Computed values

crystal; symmetry; theory; nearest neighbours (B–B) [Å]; nearest neighbours (B–Se) [Å]
boron monoselenide; #164; r2SCAN+rVV10; 1.68; 2.09